formula  space group  case  theory  remark  result
the gas-phase dissociative electron attachment e⁻ + AlF2Cl → AlF2 + Cl⁻  -  -  CCSD(T)//ωB97X-D3(BJ)  not checked against measurements  thermochemical threshold energy at 0 K 1.47 eV
Pt  No. 225  freestanding (111) thin film (t = 0.9 nm), 4 atomic layers thick, [1-21] transport direction, T = 300 K  r²SCAN on rescaled PBEsol geometries  not checked against measurements  ballistic conductance per width (Fermi level shifted by -0.2 eV) 20.2 G₀/nm; ballistic conductance per width (Fermi level shifted by -0.1 eV) 20.1 G₀/nm; ballistic conductance per width (Fermi level shifted by +0.1 eV) 17.0 G₀/nm; ballistic conductance per width (Fermi level shifted by +0.2 eV) 16.0 G₀/nm
MoBr3 adsorbed on the Mo (321) facet  -  -  detailed balance with unit sticking on rev-vdW-DF2  this method missed its lab check on binding energies; some starts fell apart, so it may be short-lived  log10 of the desorption rate constant in s⁻¹ (200 °C) -45.1; log10 of the desorption rate constant in s⁻¹ (300 °C) -34.1; log10 of the desorption rate constant in s⁻¹ (400 °C) -26.4
pristine W(110)  -  MoCl5 adsorbed on a full inhibitor layer of 3-hexyne (bound by hexyne → C6H9* + ½ H2; 3.4 per nm²), less one molecule per cell,, supercell area of 1.48 nm²  transition-state theory on rev-vdW-DF2//r²SCAN+rVV10  not checked against measurements; with estimated vibrations  Arrhenius activation energy of molecular desorption (400 °C) 4.26 eV; log10 of the rate constant of molecular desorption in s⁻¹ (250 °C) -22.4; log10 of the rate constant of molecular desorption in s⁻¹ (400 °C) -13.3; log10 of the rate constant of molecular desorption in s⁻¹ (550 °C) -7.4